First-principles data

oxygen vacancy (V_O) in amorphous InGaZnO4 quenched at 3 K/ps, 168-atom sample no. 6 by DD-PBE0 (remark: a learned potential made the glass; not checked against measurements) -> E_CBM − ε(+2/0), each charge state in its own ground-state site 0.10 eV